Task: estimate the LDA result for Ca-doped rock-salt BaO (4 Ca replacing Ba in 16 formula units) (a single unstressed quasi-random cell) (remark: not checked against measurements).
Answer: energy relative to 0.75 rock-salt BaO + 0.25 rock-salt CaO 139.6 meV per formula unit